Simulation summary

Within DFT-r2SCAN, palladium-site indium (In_Pd) in P2PdRhSr [I-4m2, no. 119] (1 in 5) is found to have a substitution energy of 1.79 eV.

Within DFT-HSE06, Cd substituting for In (site 2 of 4) in In4N3P [P3m1] (1 in 16) is found to have a density of states within about 0.4 eV of the Fermi level of 0.064 states/eV per atom.